Calculated properties

r²SCAN + spin-orbit coupling run on CsTl3In2Cl6 (space group C2/m, monoclinic) finished: Eg (r2SCAN+SOC) = 2.44 eV
r²SCAN + spin-orbit coupling run on C16H11Cl2NO4 (space group P-1, triclinic) finished: Eg (r2SCAN+SOC) = 2.94 eV
r²SCAN + spin-orbit coupling run on Cu3NbSe2S2 (space group Cmm2, orthorhombic) finished: Eg (r2SCAN+SOC) = 1.61 eV
r²SCAN + spin-orbit coupling run on RbIn(CO3)2 (space group R-3) finished: Eg (r2SCAN+SOC) = 4.11 eV
r²SCAN + spin-orbit coupling run on Ba3Al2(PO4)4 (space group P-1) finished: Eg (r2SCAN+SOC) = 5.78 eV
r²SCAN + spin-orbit coupling run on Ba2TeF2 (space group I4/mmm) finished: Eg (r2SCAN+SOC) = 2.47 eV
r²SCAN + spin-orbit coupling run on C7H7N5S (space group C2/c, monoclinic) finished: Eg (r2SCAN+SOC) = 2.44 eV
r²SCAN + spin-orbit coupling run on CsCdHfF7 (space group Cmcm, orthorhombic) finished: Eg (r2SCAN+SOC) = 5.97 eV
r²SCAN + spin-orbit coupling run on FrPtIO6 (space group P312, trigonal) finished: Eg (r2SCAN+SOC) = 2.33 eV
r²SCAN + spin-orbit coupling run on Ba2SeS (space group Pmmn) finished: Eg (r2SCAN+SOC) = 2.30 eV
r²SCAN + spin-orbit coupling run on ZrSnCl6 (space group R-3, rhombohedral) finished: Eg (r2SCAN+SOC) = 2.42 eV
r²SCAN + spin-orbit coupling run on Rb2NaAlO3 (space group C2/m) finished: Eg (r2SCAN+SOC) = 3.36 eV
r²SCAN + spin-orbit coupling run on C6H8CdClO3P (space group C2/c, monoclinic) finished: Eg (r2SCAN+SOC) = 3.98 eV
r²SCAN + spin-orbit coupling run on C18H15AlCl3P (space group P-1, triclinic) finished: Eg (r2SCAN+SOC) = 4.15 eV
r²SCAN + spin-orbit coupling run on Ce2AcCuN4 (space group Cmcm, orthorhombic) finished: Eg (r2SCAN+SOC) = 1.18 eV
r²SCAN + spin-orbit coupling run on Ba2Y2O5 (space group C2/m, monoclinic) finished: Eg (r2SCAN+SOC) = 3.34 eV
r²SCAN + spin-orbit coupling run on CaPt(PO4)2 (space group P-3, trigonal) finished: Eg (r2SCAN+SOC) = 2.95 eV
r²SCAN + spin-orbit coupling run on trisodium phosphate (space group Pmn21, orthorhombic) finished: Eg (r2SCAN+SOC) = 4.62 eV
r²SCAN + spin-orbit coupling run on LuZnPO (space group R-3m, rhombohedral) finished: Eg (r2SCAN+SOC) = 1.29 eV
r²SCAN + spin-orbit coupling run on MgAl2TeSe3 (space group P1, triclinic) finished: Eg (r2SCAN+SOC) = 2.78 eV
r²SCAN + spin-orbit coupling run on C22H13ClN2 (space group P-1, triclinic) finished: Eg (r2SCAN+SOC) = 2.16 eV
r²SCAN + spin-orbit coupling run on Cs2Ag2CaCl6 (space group C2/m, monoclinic) finished: Eg (r2SCAN+SOC) = 3.51 eV
r²SCAN + spin-orbit coupling run on SrBeTh2N4 (space group Cmcm, orthorhombic) finished: Eg (r2SCAN+SOC) = 1.04 eV
r²SCAN + spin-orbit coupling run on C18H38N4O7 (space group C2, monoclinic) finished: Eg (r2SCAN+SOC) = 5.19 eV